Simulation summary

With r2SCAN, we obtain for Cr4OsGaC2 [P-6m2] a cell volume per atom of 11.0 Å^3/atom.
Calculations on LiBa2ScO4 [P4/mmm] with r2SCAN yield a G of 25 GPa and a Young's modulus of 69 GPa.
Calculations on substitutional nickel on the gallium site (NiGa) in hexagonal Ga2S3 with the study of a defect (r²SCAN, against HSE06's band edges) yield a defect formation energy for a midgap Fermi level, minimized over the allowed atomic chemical potentials of 0.60 eV.
Calculations on Y7Pd8AuBi8 [F-43m] with r2SCAN yield a cell volume per atom of 24.8 Å^3/atom.
Calculations on Zr5InPb3 [P63/mcm] with r2SCAN yield a formation energy from the elements of -0.41 eV/atom.
With r2SCAN, we obtain for La4B2N5 [C2/m] a magnetization M of 0.00 Bohr magnetons per atom.
Calculations on K7Ca8Bi8ZnCl48 [P1] with HSEsol (remark: the magnetic order is undecided) yield a maximum on-site magnetic moment of 0.31 μ_B and a μ_0M_s of 0.01 T.
With r2SCAN, we obtain for YTi4Co5 [P4/mmm] (remark: the magnetic order is undecided) a magnetization M of 0.41 Bohr magnetons per atom.
Calculations on the MgZr2Ga2 (001) surface [P4/mbm] with the study of adsorption in HSE06+D4 (starting from r²SCAN's structures) yield a nitrogen adsorption energy E_ads at the HSE06-D4 level of -3.88 eV.
With r2SCAN, we obtain for Cu7Ag2 [I4/mmm] a formation energy from the elements of 0.06 eV/atom.
Calculations on Mg2MnWO6 [R3] with r²SCAN+U yield a crystallographic density D_x of 5.86 g/cc and a ΔE vs. competing phases of 17 meV/atom.
Calculations on CsZnPO4 [Pna21] with HSE06 yield a calculated minimum direct energy gap of 6.06 eV and a bandgap calculated with spin–orbit coupling (SOC) of 6.06 eV.
Calculations on CoCd3Zn4Sn8Sb16 [I-4] with r²SCAN+rVV10 yield a G of 24 GPa and a Young's modulus of 61 GPa.
With r2SCAN, we obtain for wurtz-stannite Cu2ZnSiS4 an ε_∞ (r2SCAN) of 6.64.
Calculations on CdZn2Te3 [Cc] with a search for surface states (r²SCAN+rVV10) (remark: may differ on a face or cut of like energy) yield a calculated E_g(surface, semilocal) of 1.55 eV.
With DD-RSH-CAM with spin-orbit coupling, we obtain for Cd5Se4S [P3m1] a calculated minimum direct energy gap less the fundamental gap with the dielectric-dependent range-separated hybrid DD-RSH-CAM of 0.00 eV.
With HSE06, we obtain for Sr3Ga4O9 [P-1] a calculated electronic band gap of 4.64 eV.
With r2SCAN, we obtain for LuMnSn2 [Pbam] a cell volume per atom of 22.0 Å^3/atom.
With r2SCAN, we obtain for Cs2SeS [Imm2] a calculated minimum direct energy gap of 2.03 eV.
Calculations on Hf3ZrN [Cm] with r2SCAN yield a formation energy from the elements of -0.84 eV/atom.
With the study of doping limits (r²SCAN, against HSE06's band edges), we obtain for BaSr7Ti8O24 [Pm-3m] an n-type doping limit below the CBM of -1.22 eV, a p-type pinning energy relative to the VBM of 1.12 eV and a lower of the n-type and p-type doping limits of -1.22 eV.
With r²SCAN+U+rVV10, we obtain for Ti2GeO6 [P-31m] a bulk elastic modulus of 252 GPa.
With HSE06, we obtain for orthorhombic Ag2CrO4 a magnetization M of 0.00 Bohr magnetons per atom.
With r2SCAN, we obtain for Ta16W16Ni [R-3m] (spin polarisation off) a formation energy from the elements of 0.10 eV/atom.